When IrAl(110)/WC-type TaN(0001) CSL heterointerface (Ta-terminated TaN) with interstitial C (1 solute per 1.14 nm², 9:16 surface unit cell match, twist angle 5.9°, TaN strain -0.4% and -4.2%) is calculated with r2SCAN (remark: not checked against measurements; an idealized interface, with no sites tried inside the TaN; the host has moments that may be an artifact; the conductor would break within itself first), the free-surface segregation energy from an interstitial site in bulk IrAl (negative if bound) (solute on the TaN fracture surface) is -5.37 eV.
When interstitial H at the metastable form of the coincidence interface of IrAl(110) with O-terminated α-quartz SiO2(0001) (1 solute per 1.27 nm², 10:6 surface unit cell match, twist angle 0°, SiO2 strain 1.4% and -0.6%) is calculated with r2SCAN (remark: not checked against measurements; an idealized interface, with no sites tried inside the SiO2; the partner has distorted; the clean interface may be only metastable; the host has moments that may be an artifact; the conductor would break within itself first; the fracture surfaces are metastable; the bare oxygen-rich face may have a lower form), the free-surface segregation energy from an interstitial site in bulk IrAl (negative if bound) (solute on the IrAl fracture surface) is -2.44 eV.